crystal; case; method; remark; result
non-crystalline Al2O3 with 7.2 surface OH groups per square nanometer; "H2 adsorbed on a full inhibitor layer of butylphosphonic acid (bound by BuPO3H2 + OH* → PC4H10O3* + H2O; 5.4 per nm²), 1.11 nm² supercell, gas pressure 10 Pa"; transition-state theory on ωB97M-V//r²SCAN+rVV10; "r2SCAN+rVV10 missed its lab check on layers' densities and losses; one patch of a glass that a learned potential made; the reference surface relaxed to a lower form; the slab has a lower form"; log10 of the equilibrium fractional coverage by the intact molecule, ignoring reactions (250 °C) -7.7
H-terminated Si(100)-(2×1), one H per surface dimer atom; TiBr4 adsorbed, 1.18 nm² supercell, gas pressure 10 Pa; transition-state theory on optB88-vdW//r²SCAN+rVV10; not checked against measurements; log10 of the equilibrium fractional coverage by the intact molecule, ignoring reactions (250 °C) -8.6
amorphous Si3N4 with 4.3 NH2 and 4.3 NH per nm²; Si2Cl6 adsorbed, 1.16 nm² cell, gas at 10 Pa; transition-state theory on rev-vdW-DF2//r²SCAN+rVV10; "not checked against measurements; includes a surface proton's move; one patch of a glass that a learned potential made; the slab has a lower form"; log10 of the equilibrium fractional coverage by the intact molecule, ignoring reactions (250 °C) -5.1
non-crystalline HfO2 with 6.7 surface OH groups per square nanometer; pyridine adsorbed, 1.19 nm² supercell, gas pressure 10 Pa; transition-state theory on rev-vdW-DF2//r²SCAN+rVV10; "not checked against measurements; one patch of a glass that a learned potential made"; log10 of the equilibrium fractional coverage by the intact molecule, ignoring reactions (250 °C) -2.4
methyl-functionalized amorphous SiO2 (model of SiOCH) with 2.8 Si-CH3/nm² and 1.4 OH/nm²; "H2O adsorbed on a full inhibitor layer of (dimethylamino)trimethylsilane (bound by SiMe3(NMe2) + H* → SiC3H9* + C2H7N; 0.7 per nm²), 1.45 nm² supercell, gas pressure 10 Pa"; transition-state theory on ωB97M-V//r²SCAN+rVV10; "r2SCAN+rVV10 missed its lab check on layers' densities and losses; one patch of a glass that a learned potential made; the slab may have a lower form"; log10 of the equilibrium fractional coverage by the intact molecule, ignoring reactions (250 °C) -7.7
bare Cu(111) slab; "bis(cyclopentadienyl)cobalt adsorbed on a full inhibitor layer of acetic acid (bound by AcOH → C2H3O2* + ½ H2; 6.7 per nm²), less one molecule per cell,, 1.48 nm² supercell, gas pressure 10 Pa"; transition-state theory on optB88-vdW//r²SCAN+rVV10; "not checked against measurements; with estimated vibrations"; log10 of the equilibrium fractional coverage by the intact molecule, ignoring reactions (250 °C) -4.1
OH-covered Cu2O(100) (5.6 bridging OH per nm²), a model for native Cu oxide; acetylacetone (enol) adsorbed, 1.43 nm² supercell, gas pressure 10 Pa; transition-state theory on rev-vdW-DF2//r²SCAN+rVV10; not checked against measurements; log10 of the equilibrium fractional coverage by the intact molecule, ignoring reactions (250 °C) -7.2
bare Mo(110) slab; trimethylaluminium adsorbed, 1.12 nm² supercell, gas pressure 10 Pa; transition-state theory on optB88-vdW//r²SCAN+rVV10; "not checked against measurements; a lower, reacted state exists"; log10 of the equilibrium fractional coverage by the intact molecule, ignoring reactions (250 °C) 0.0
bare Ru(0001) slab; "H2O adsorbed on a full inhibitor layer of aniline (bound by aniline → C6H6N* + ½ H2; 1.9 per nm²), 1.57 nm² supercell, gas pressure 10 Pa"; transition-state theory on r²SCAN+rVV10; this method missed its lab check on layers' densities and losses; log10 of the equilibrium fractional coverage by the intact molecule, ignoring reactions (250 °C) -3.3
a-MoO3 with 4.1 OH/nm² (Mo native oxide model); "tetrakis(dimethylamido)hafnium adsorbed on a full inhibitor layer of butanethiol (bound by BuSH + OH* → C4H9S* + H2O; 4.1 per nm²), less one molecule per cell,, 1.46 nm² supercell, gas pressure 10 Pa"; transition-state theory on HSE06-D3(BJ)//r²SCAN+rVV10; "not checked against measurements; one patch of a glass that a learned potential made; with estimated vibrations"; log10 of the equilibrium fractional coverage by the intact molecule, ignoring reactions (250 °C) -8.6
bare C54-TiSi2(001); "tetrakis(dimethylamido)hafnium adsorbed on a full inhibitor layer of butanethiol (bound by BuSH → C4H9S* + H*; 5.1 per nm²), 1.57 nm² cell, gas at 10 Pa"; transition-state theory on rev-vdW-DF2//r²SCAN+rVV10; "not checked against measurements; the slab has a lower form; with estimated vibrations"; log10 of the equilibrium fractional coverage by the intact molecule, ignoring reactions (250 °C) -11.5
H-terminated Si0.5Ge0.5(100)-(2×1) (one H per dimer atom); tetrakis(dimethylamido)hafnium adsorbed, 1.22 nm² supercell, gas pressure 10 Pa; transition-state theory on HSE06-D3(BJ)//r²SCAN+rVV10; "not checked against measurements; one random arrangement of the alloy"; log10 of the equilibrium fractional coverage by the intact molecule, ignoring reactions (250 °C) -7.8
m-ZrO2(-111) hydroxylated with 4.5 bridging OH nm⁻²; "bis(ethylcyclopentadienyl)ruthenium adsorbed on a full inhibitor layer of butanal (bound by butanal + H* → C4H9O*; 3.0 per nm²), 1.33 nm² supercell, gas pressure 10 Pa"; transition-state theory on ωB97M-V//r²SCAN+rVV10; "not checked against measurements; with estimated vibrations"; log10 of the equilibrium fractional coverage by the intact molecule, ignoring reactions (250 °C) -6.9
bare Pt(111) slab; "MoO2Cl2 adsorbed on a full inhibitor layer of (dimethylamino)trimethylsilane (bound by SiMe3(NMe2) → SiC5H14N* + ½ H2; 1.8 per nm²), 1.67 nm² supercell, gas pressure 10 Pa"; transition-state theory on r²SCAN+rVV10; "not checked against measurements; with estimated vibrations"; log10 of the equilibrium fractional coverage by the intact molecule, ignoring reactions (400 °C) -8.5
bare TiN(100) slab; "tetrakis(dimethylamido)hafnium adsorbed on a full inhibitor layer of acetylacetone (enol) (bound by Hacac → C5H7O2* + ½ H2; 3.4 per nm²), less one molecule per cell,, 1.78 nm² supercell, gas pressure 10 Pa"; transition-state theory on r²SCAN+rVV10; "not checked against measurements; with estimated vibrations"; log10 of the equilibrium fractional coverage by the intact molecule, ignoring reactions (250 °C) -8.4
AlN(0001), with NH2 on three in four of the top Al atoms and NH3 on the rest; HfCl4 adsorbed, 1.00 nm² cell, gas at 10 Pa; transition-state theory on HSE06-D3(BJ)//r²SCAN+rVV10; "not checked against measurements; the polar slab has an unscreened field"; log10 of the equilibrium fractional coverage by the intact molecule, ignoring reactions (250 °C) 0.0
bare W(110) slab; "Mo(CO)6 adsorbed on a full inhibitor layer of CF3COOH (bound by CF3COOH → C2OF3* + O* + ½ H2; 3.4 per nm²), 1.48 nm² supercell, gas pressure 10 Pa"; transition-state theory on optB88-vdW//r²SCAN+rVV10; "not checked against measurements; with estimated vibrations"; log10 of the equilibrium fractional coverage by the intact molecule, ignoring reactions (250 °C) -14.3
amorphous Ta2O5 with 4.7 OH per nm²; bis(tert-butylimido)bis(dimethylamido)molybdenum adsorbed, 1.27 nm² cell, gas at 10 Pa; transition-state theory on optB88-vdW//r²SCAN+rVV10; "not checked against measurements; a lower, reacted state exists; crowded by its periodic images; one patch of a glass that a learned potential made; the slab has a lower form"; log10 of the equilibrium fractional coverage by the intact molecule, ignoring reactions (250 °C) 0.0